Calculated properties

Crystal  Case  Theory  Remark  Spectral width of the emission at T = 0 K (e⁻ capture, initial q = +3) [eV]
monoclinic zirconium dioxide  S-for-O substitution, on O bonded to 3 Zr at 2.09 Å on average, magnetization 1 μB per cell at charge +3 and 0 μB per cell at charge +2, not the lowest-energy form at charge +2  r2SCAN  it has rearranged away from the named sites; one charge is never the lowest (negative U); such values missed their lab check  0.53